Compound; Symmetry; System; Method; Average DOS within approximately ±0.4 eV of the Fermi level [states/eV per atom]
ZrPd14Au intermetallic; P4/mmm; neutral carbon interstitial (C_i), 32-atom host supercell; HISS; 0.454